First-principles data

[PBEsol] GeSiAs₂O [Cc]: mean electron mass = 0.35 m_e
[RPBE] Al₃Ga₃P₅As [P3m1], -0.5% (0001) biaxial strain: mean electron mass = 0.33 m_e
[PBE+D3(BJ)] ordered W₀.₇₅Mo₀.₂₅Te₂ [Pmm2] (remark: doubtful): mean electron mass = 0.41 m_e
[GLLB-SC] Al4TeSeS2, sheet: mean electron mass = 0.49 m_e
[PW91] NbScMg₂O₆ [P4/mmm]: mean electron mass = 0.29 m_e
[r²SCAN] AlLaMgO₄ [I4mm]: mean electron mass = 0.38 m_e
[GLLB-SC] InGaSSe [P3m1], +1.5% biaxial strain in the (0001) plane: mean electron mass = 0.14 m_e
[LDA] CdSc2O4 [Fd-3m]: mean electron mass = 0.35 m_e
[PBEsol] K₂SbNbO₆ [Pmm2], -3% (100) biaxial strain: mean electron mass = 0.27 m_e
[PBE] WO₃ [P4̄2₁m] (remark: doubtful): mean electron mass = 0.36 m_e; vs experiment: WO3 (P21/c): electron mass = 0.9 m_e (298 K, approximate value)
[PBE+D3(BJ)] ZrS2 [P-3m1], -0.5% biaxial strain in the (0001) plane: mean electron mass = 0.55 m_e
[LDA] ZnN₄H₈Br₂ [C2/m]: mean electron mass = 0.57 m_e
[LDA] InAl₂N₃ [P3̄m1]: mean electron mass = 0.36 m_e
[LDA] B3Sb2As [Imm2], -0.75% biaxial strain in the (001) plane: mean electron mass = 0.29 m_e
[PBE] GaCs₃P₂ [C2/c]: mean electron mass = 0.33 m_e
[GLLB-SC] AlB₃N₄ [Imm2]: mean electron mass = 0.66 m_e
[revTPSS] CuPb₂O₂Br [R3̄m]: mean electron mass = 0.60 m_e
[PBE+rVV10L] La₂MgO₄ [I4/mmm], +0.8% uniaxial strain parallel to [110]: mean electron mass = 0.58 m_e
[PBE] In2Ga3P5 [C2]: mean electron mass = 0.07 m_e
[LDA] InGa3N4 [Cm]: mean electron mass = 0.11 m_e
[PBE] baddeleyite-type NbNO [P21/c]: mean electron mass = 0.98 m_e
[PW91] ordered Ga₀.₅Al₀.₅N [Pmn2₁], -1.5% (100) biaxial strain: mean electron mass = 0.27 m_e
[r2SCAN+rVV10] ZrCl₄ [P2/c] (remark: doubtful): mean electron mass = 3.12 m_e
[revPBE] Cd2Zn3Se4Te [Imm2], -1.5% biaxial strain in the (001) plane: mean electron mass = 0.07 m_e